First-principles data

monoanion [Sb(HPO₄)(OH)₂(H₂O)]⁻ in water solution, seesaw, singlet, ligand bound by 1 phosphoryl O, protonated at phosphoryl O; ligand, in any protonation state: phosphate by B3LYP-D4/C-PCM with 12 explicit outer waters → mean bond length from Sb to the ligand's phosphoryl O 2.136 Å, mean bond length from Sb to hydroxide 2.030 Å, mean bond length from Sb to water 2.494 Å, number of hydrogen bonds donated to the outer waters 3, number of hydrogen bonds accepted from the outer waters 9
[Sb(H₂PO₄)(OH)₂(H₂O)₂] in water, roughly square pyramidal, singlet, ligand bound by 1 phosphoryl O, protonated at phosphoryl O ×2; ligand, in any protonation state: phosphate by B3LYP-D4/C-PCM with 12 explicit outer waters → mean bond length from Sb to the ligand's phosphoryl O 2.179 Å, mean bond length from Sb to hydroxide 2.048 Å, mean bond length from Sb to water 2.639 Å, number of hydrogen bonds donated to the outer waters 6, number of hydrogen bonds accepted from the outer waters 6
[Sb(C₂H₆O₇P₂)(OH)(H₂O)₂] in water, square pyramidal, singlet, ligand bound by 2 phosphoryl O, protonated at alcohol O and phosphoryl O ×2; ligand, in any protonation state: 1-hydroxyethane-1,1-diphosphonate by B3LYP-D4/C-PCM with 12 explicit outer waters → mean bond length from Sb to the ligand's phosphoryl O 2.086 Å, mean bond length from Sb to hydroxide 2.066 Å, mean bond length from Sb to water 2.572 Å, number of hydrogen bonds donated to the outer waters 5, number of hydrogen bonds accepted from the outer waters 7